DFT results

compound & symmetry & theory & remark & magnetic moment [μB per atom] \\
\hline
CuIrLi & #12 & r2SCAN & - & 0.00 \\
AlFeB & #51 & r2SCAN & - & 0.22 \\
GaNi$_{14}$Cr & #123 & r2SCAN & - & 0.33 \\
BaNi$_{2}$As$_{2}$O$_{8}$ & #148 & r2SCAN & - & 0.00 \\
InY$_{2}$S & #194 & r2SCAN & - & 0.00 \\
Si$_{2}$CN$_{4}$ & #41 & HSE06 & - & 0.00 \\
In$_{5}$CuSe$_{4}$S$_{4}$ & #216 & r2SCAN & - & 0.00 \\
Dy4Ni3Ge & Pmm2 & r2SCAN+rVV10 & 4f moments left out & 0.00 \\
PZT 60/40 & #8 & HSE06 & - & 0.00 \\
sillenite Bi$_{12}$GeO$_{20}$ & - & r2SCAN & - & 0.00 \\
CuPt$_{2}$La$_{3}$ & #63 & r2SCAN+rVV10 & - & 0.00 \\
Tm$_{8}$Pb$_{15}$CaSb$_{8}$O$_{48}$ & #1 & r2SCANh & 4f moments left out & 0.00 \\